Computed values

Hf3Ta2Ge3 (P63/mcm), Sn substituting for Ge, 1 in 12 by r²SCAN → substitution energy 1.23 eV
Ga3NPSb (P3m1) by r²SCAN+SOC → formation energy -0.06 eV/atom
Mg2TiAu3 (P4/mmm), (101) surface, 6.0 Å film by GGA-PBEsol → work function 3.89 eV
PtCuAl4 (C2/m), (100) surface, 20.2 Å slab by HSE → density of states within about 0.2 eV of the Fermi level 0.313 states/eV per atom
Pb4SSeTe2 (Cm) by sX-LDA → theoretical smallest direct gap 0.646 eV
aluminium arsenide (AlAs), In dopant on an Al site, 1 out of 16 by HSE06@PBE → theoretical widest gap near the Fermi level 2.085 eV, theoretical gap between filled and empty levels 2.085 eV; vs measured: undoped AlAs (cubic, F-43m): band gap 2.16 eV (indirect)
NbV4W5 (P4/mmm), (110) surface, 6.5 Å film by r²SCAN → mean distance to the nearest neighbour 2.624 Å, distance between the film's outermost nuclei 4.636 Å, shortest distance between two atoms 2.598 Å
SrMg6La5 (C2/m), neutral Mg antisite on the La site (site 3 of 3), 24-site supercell, all Δμ = 0 relative to the elemental phases by HSE (remark: doubtful: it includes the strain energy of another functional's geometry) → formation energy 0.78 eV